Calculated properties

Q: What does r2SCAN ΔSCF give for F on O's site next to Na on Sn's site in α-SnO [P4/nmm] (charge 0, atom: Na with 1 F at 2.22 Å and 3 O at 2.27 to 2.35 Å, part of the defect) (remark: such values missed their lab check, which had only other elements)?
A: The Na 1s binding energy minus that of sodium substituting for tin in charge state -1 is 0.38 eV, the initial-state Na 1s binding-energy shift with respect to the Na_Sn defect with charge -1 is 0.34 eV and the final-state screening term in ΔEB(Na 1s) relative to Na_Sn(q = -1) is 0.04 eV.